First-principles data

[r²SCAN on HSE06 geometries] monoclinic ZrO2 (P21/c), La on Zr's site next to La on Zr's site, charge -1, spin 1/2, about C1 symmetry, nucleus: La with 7 O at 2.21 to 2.54 Å, part of the defect, 2.54 Å from the atom with the most spin (remark: this charge is never the stable one): net unpaired spin inside the atomic Voronoi polyhedron = 0.004 electrons
[PBEsol on HSE06 geometries] HfSiO4 (I41/amd), Fe on Hf's site, charge +1, spin 7/2, about C1 symmetry, nucleus: Fe with 6 O at 1.98 to 2.18 Å, part of the defect and with the most spin (remark: not a gapped ground state in this method): net unpaired spin inside the atomic Voronoi polyhedron = 4.104 electrons
[HSE06] ferroelectric orthorhombic hafnium dioxide, hydrogen–titanium defect pair (H_i–Ti_Hf), charge -2, spin 1/2, about C1 symmetry, nucleus: Hf with 7 O at 2.05 to 2.22 Å, 3.4 Å from the atom with the most spin (remark: the electron may be partly the host's own): net unpaired spin inside the atomic Voronoi polyhedron = 0.001 electrons, d-projected spin magnetization within the atom's PAW sphere = 0.001 electrons
[HSE06] ordered Hf0.5Zr0.5O2 (Pc), tungsten–fluorine defect pair (W_Hf–F_O), polar orthorhombic phase, Hf and Zr in alternate (001) planes, charge +1, spin 1, on the O site with 2 Hf and 1 Zr at a mean 2.11 Å, about C1 symmetry, nucleus: Hf with 7 O at 2.05 to 2.26 Å, 3.48 Å from the atom with the most spin: net unpaired spin inside the atomic Voronoi polyhedron = 0.004 electrons, d-projected spin magnetization within the atom's PAW sphere = 0.003 electrons
[DD-PBE0 on HSE06 geometries] 4H-carborundum, oxygen–scandium defect pair (O_i–Sc_Si), 4H polytype, charge +1, spin 1, on the quasi-cubic site of Si, about C1 symmetry, nucleus: Sc with 1 O at 2.03 Å and 5 C at 2.08 to 2.63 Å, part of the defect, 2.48 Å from the atom with the most spin (remark: the ground state is unsure): net unpaired spin inside the atomic Voronoi polyhedron = 0.156 electrons
[DD-PBE0 on HSE06 geometries] diamond cubic elemental silicon (Fd-3m), lithium–platinum defect pair (Li_i–Pt_Si), charge -1, spin 1, about Cs symmetry, nucleus: Si with 4 Si at 2.36 Å, 5.96 Å from the atom with the most spin, mean of 4 alike (remark: the ground state is unsure; sensitive to the k-mesh): net unpaired spin inside the atomic Voronoi polyhedron = 0.030 electrons
[r²SCAN on HSE06 geometries] hexagonal lanthanum(III) oxide (P-3m1), vacancy–silicon defect pair (v_La–Si_La), charge -1, spin 1/2, about C1 symmetry, nucleus: La with 7 O at 2.37 to 3.04 Å, 3.04 Å from the atom with the most spin (remark: this charge is never the stable one): net unpaired spin inside the atomic Voronoi polyhedron = -0.001 electrons
[PBEsol on HSE06 geometries] θ-Al2O3 (C2/m), Hf on Al's site next to Hf on Al's site, charge +1, spin 1/2, on the Al site with 6 O at a mean 1.93 Å and the Al site with 6 O at a mean 1.93 Å, about Cs symmetry, nucleus: Hf with 6 O at 2.02 to 2.15 Å, part of the defect and with the most spin, mean of 2 alike: net unpaired spin inside the atomic Voronoi polyhedron = 0.333 electrons
[DD-PBE0 on HSE06 geometries] zinc-blende GaP (F-43m), N on P's site next to Si on Ga's site, charge 0, spin 1/2, about Cs symmetry, nucleus: P with 4 Ga at 2.36 to 2.38 Å, 6.13 Å from the atom with the most spin, mean of 2 alike (remark: probably depends on the cell's size): net unpaired spin inside the atomic Voronoi polyhedron = 0.014 electrons
[DD-PBE0 on HSE06 geometries] zincblende gallium(III) arsenide, interstitial tungsten atom (W_i), charge +1, spin 1/2, about C3v symmetry, nucleus: Ga with 4 As at 2.44 to 2.48 Å, 4.68 Å from the atom with the most spin, mean of 6 alike: net unpaired spin inside the atomic Voronoi polyhedron = 0.001 electrons
[r²SCAN on HSE06 geometries] cubic Y2O3 (Ia-3), F on O's site next to Ge on Y's site, charge -1, spin 1/2, on the Y site with 6 O at a mean 2.28 Å, about C1 symmetry, nucleus: Y with 6 O at 2.28 to 2.32 Å, 3.29 Å from the atom with the most spin: net unpaired spin inside the atomic Voronoi polyhedron = 0.051 electrons
[DD-PBE0 on HSE06 geometries] zincblende Si0.5Ge0.5, interstitial vanadium atom, an ordered alloy, charge +2, spin 3/2, about Td symmetry, nucleus: Si with 4 Ge at 2.39 to 2.40 Å, 4.62 Å from the atom with the most spin, mean of 12 alike: net unpaired spin inside the atomic Voronoi polyhedron = -0.001 electrons